First-principles data

We ran PBEsol on Ga-site Hg (site 1 of 2) in In2GaSb3 (space group P3m1, no. 156) (1 of 8 replaced) and found that its substitutional energy is 0.54 eV.

When TiMoCu (space group P4/nmm, no. 129) is calculated with r2SCAN, the enthalpy of formation is -0.17 eV/atom.

When CsKH2Br4 (space group I422, no. 97) is calculated with AM05 (remark: doubtful), the harmonic mean of the directional hole effective masses is 1.264 m_e.

We ran PBEsol+D3 on the (110) face of La3AuS6 (space group P-1, no. 2) (14.2-Å-thick slab) (remark: doubtful: the cells may differ in a second way, such as a distortion that only some of them made, so their differences needn't come from the stated change) and found that its EA is 4.76 eV.

We ran HSE06 on Ga-site Cd in GaAl3As2Sb2 (space group P3m1, no. 156) (1 of 4 replaced) and found that its computed max. energy gap near EF is 0.555 eV and its computed E_gap (HOMO-LUMO) is 0.000 eV.

We ran SOGGA on MgZnPb6S8 (space group P-1) and found that its harmonic mean of the directional hole effective masses is 0.218 m_e.

When the (100) face of GaAl4P2As3 (space group Imm2, no. 44) (5.9-Å-thick slab) is calculated with HSE06, the computed bandgap energy is 0.99 eV.

We ran PET-OMat-S (machine-learned potential) on neutral Y on the Al site in YZn2Al2 (space group I4/mmm, no. 139) (vs. pure elements, 25 atoms/cell) and found that its ΔEf is 1.79 eV.

When SrCa3Ir2Rh6 (space group R3m, no. 160) is calculated with PET-OMAD-S (machine-learned potential), the bulk modulus K is 140 GPa.

We ran PBEsol on RhCoZnAl (space group F-43m, no. 216) and found that its cell volume per atom is 12.3 Å^3/atom.

When the (11-20) face of SrLaPt2P2 (space group P-3m1, no. 164) (4.1-Å-thick slab) is calculated with PBEsol, the work function φ is 3.62 eV.

We ran LDA on the (001) face of SrAg2Te2 (space group C2/c, no. 15) (6.8-Å-thick slab) and found that its computed direct gap Eg,dir is 0.881 eV.

When LaScCu4 (space group P6/mmm, no. 191) is calculated with PBEsol, the elastic stiffness constant C33 is 99.23 GPa, the elastic stiffness constant C44 is 18.37 GPa, the ν_VRH is 0.370, the polycrystalline longitudinal elastic wave velocity vl is 4.173 km s⁻¹, the speed of sound (shear waves, polycrystal) is 1.893 km s⁻¹ and the elastic Debye temperature θD is 245.1 K.

We ran r²SCAN+D4 on a neutral O self-interstitial in SrMgS2O8 (space group R-3, no. 148) (vs. pure elements, 48 atoms/cell) and found that its ΔEf is 2.94 eV.

When a neutral O self-interstitial in double perovskite Ca2MnWO6 (vs. pure elements, 40 atoms/cell) is calculated with HSE06 (remark: not the ground state; doubtful: it includes the strain energy of another functional's geometry), the ΔEf is 1.32 eV.

When the (100) face of In2GaP2Sb (space group I-4m2, no. 119) (10.5-Å-thick slab) is calculated with r2SCAN, the γ_surf is 0.55 J m⁻².